DFT results

Au$_{3}$Cd$_{4}$K (#123) by r2SCAN -> volumetric mass density 9.18 g cm⁻³, ΔE vs. competing phases 20 meV/atom, atomization energy per atom 2.17 eV/atom, total DOS at the Fermi energy 0.36 per eV per atom
Ge$_{3}$NaPt (#107) by r2SCAN -> volumetric mass density 7.30 g cm⁻³, ΔE vs. competing phases 50 meV/atom, atomization energy per atom 3.94 eV/atom, total DOS at the Fermi energy 0.37 per eV per atom
Sc3Se3S (I4132) by r²SCAN+rVV10 -> volumetric mass density 4.42 g cm⁻³, ΔE vs. competing phases 26 meV/atom, atomization energy per atom 5.43 eV/atom, total DOS at the Fermi energy 0.41 per eV per atom
niobium arsenide (NbAs) (#62) by r2SCAN -> volumetric mass density 7.71 g cm⁻³, ΔE vs. competing phases 68 meV/atom, total DOS at the Fermi energy 0.36 per eV per atom; vs experimental value: NbAs (tetragonal, I41md): density = 7.93 g/cm³